First-principles data

| Crystal | System | Functional | Remark | Mean energy of the second-lowest majority-spin Ce f level in the conduction band (above the valence band edge) [eV] | Bottom of the second-lowest majority-spin Ce f level in the conduction band (above the valence band edge) [eV] | Top of the second-lowest majority-spin Ce f level in the conduction band (above the valence band edge) [eV] | Filling of the second-lowest majority-spin Ce f level in the conduction band [%] | Share on Ce of the second-lowest majority-spin Ce f level in the conduction band [%] |
|---|---|---|---|---|---|---|---|---|
| InGaZnO4 (R3m) with Ce on 11.1% of the Zn sites (1.4×10²¹ cm⁻³) | crystal with Ga and Zn in separate layers, periodic array of neutral dopants, at the undoped r2SCAN lattice, no spin-orbit coupling | TASK on r2SCAN geometries | not checked against measurements | 5.02 | 4.58 | 5.35 | 0.0 | 87 |